formula, space group, case, theory, remark, ²⁷Al isotropic hyperfine coupling constant [MHz], axial part b of the aluminum-27 hyperfine interaction (A∥ = A_iso + 2b) [MHz]
wurtzite AlN, P63mc, "Zr on Al's site next to interstitial H, charge +1, spin 1/2, about Cs symmetry, nucleus: Al with 4 N at 1.88 to 1.90 Å, 3.92 Å from the atom with the most spin, mean of 2 alike", DD-PBE0 on HSE06 geometries, this charge is never the stable one; the isotropic part lacks core polarization, 25.6, 3.19
sapphire (Al2O3), -, "Ca(Al)-C(Al) associate, charge -1, spin 1/2, about C1 symmetry, nucleus: Al with 6 O at 1.83 to 1.97 Å, 2.7 Å from the atom with the most spin", HSE, the isotropic part lacks core polarization, 32.5, 2.36